First-principles data

r²SCAN gives cobalt rhodium silicide (Co3RhSi8) (Pm-3m) a formation energy of -0.42 eV per atom.

HSE06 predicts that ThN2 (thorium dinitride) (I4/mmm) has a calculated band gap of 0.00 eV.

r2SCAN+rVV10 predicts that platinum tin sulfide (PtSnS4) (P-3m1) (temperature: 300) has a lattice thermal conductivity in its best direction at 300 K by the Boltzmann equation in r2SCAN of 49.31 W/(m K), a mean lattice thermal conductivity with one isotope of each element at 300 K by the Boltzmann equation in r2SCAN of 34.09 W/(m K), a share of the heat-carrying phonons' scattering that is by four-phonon collisions at 300 K by the Boltzmann equation in r2SCAN of 4.0 %, a free path beyond which half of the heat is carried at 300 K by the Boltzmann equation in r2SCAN of 127.3 nm, a lattice thermal conductivity along a at 300 K by the Boltzmann equation in r2SCAN of 49.31 W/(m K) and a lattice thermal conductivity along b at 300 K by the Boltzmann equation in r2SCAN of 49.31 W/(m K).

r²SCAN gives LiZnTiVN4 (I-4) a shear modulus of 59 GPa and a Young's modulus of 155 GPa.

r2SCAN+rVV10 predicts that strontium gold telluride (Sr2AuTe) (R-3m) has a density of 6.01 g/cm³, an energy above competing phases of 150 meV/atom, a cohesive energy of 3.81 eV/atom and a states at Fermi level of 0.50 per eV per atom.

r2SCAN+rVV10 predicts that HgCd2SeS2 (Imm2) has a calculated band gap of 0.66 eV.

DD-r2SCANH with spin-orbit coupling gives MgTiAs2O8 (Cmm2) a calculated band gap of 3.70 eV.

r²SCAN gives samarium bismuth telluride (Sm2BiTe) (R-3m) a phonon-limited resistivity at 300 K along the best direction in r2SCAN of 27.17 μΩ cm, a ratio of the highest to the lowest resistivity by direction in r2SCAN of 1.10, a phonon-limited resistivity at 77 K by Ziman's formula in r2SCAN of 6.08 μΩ cm, a rise of the phonon-limited resistivity with temperature at 300 K in r2SCAN of 0.343 % per K, a Drude lifetime of the electrons at 300 K in r2SCAN of 8.9 fs and a plasma energy in r2SCAN of 4.36 eV.

r2SCAN+rVV10 gives Co2AlGe2 (P4/nmm) a largest atomic moment of 0.80 μB, a magnetisation of 0.00 T, a size of the spin polarisation at Fermi level of 0.00 % and a lead of parallel spins over the best other order of -4 meV per magnetic atom.

r²SCAN predicts that ordered CuIn1.5Al0.5 (R3m) has a volume of 19.5 Å³ per atom.

Boltzmann equation in r2SCAN+U predicts that copper tantalum niobium oxide (Cu2Ta2Nb2O11) (C2/c) (temperature: 300) has a mean lattice thermal conductivity in r2SCAN+U at 300 K of 2.55 W/(m K), a mean width of the phonons, as a share of their frequency, in r2SCAN+U at 300 K of 2.8 % and a share of the lattice thermal conductivity that is tunnelling between modes at 300 K by the Boltzmann equation in r2SCAN+U of 26.87 %.

a learned potential, harmonic, on a structure that the potential relaxed and DFT didn't gives Na6Cu3Ti2GeO12 (C2/m) a lowest optical phonon at Γ (negative if imaginary) by a learned potential of 116 cm⁻¹, a highest phonon at Γ without the LO shift by a learned potential of 658 cm⁻¹, a lowest phonon among the waves that double the cell (negative if imaginary) by a learned potential of 78 cm⁻¹, a most imaginary phonon (negative, or 0 if there is none) by a learned potential of 0 cm⁻¹, a top of the phonon spectrum by a learned potential of 692 cm⁻¹ and a mean phonon frequency by a learned potential of 338 cm⁻¹.

r²SCAN gives scandium niobium carbide (ScNbC2) (P63/mmc) a density of 5.71 g/cm³, an energy above competing phases of 118 meV/atom, a cohesive energy of 7.05 eV/atom and a states at Fermi level of 0.16 per eV per atom.

r2SCANh gives ZnSiSb2 (I-42d) a formation energy of -0.05 eV per atom.

r2SCAN+rVV10 predicts that PaAsSe (P4/nmm) has a volume of 22.5 Å³ per atom.

r2SCAN+rVV10 predicts that the (2 2 1) face of ordered W0.75Mo0.25 (Pm-3n) has a work function of 4.43 eV.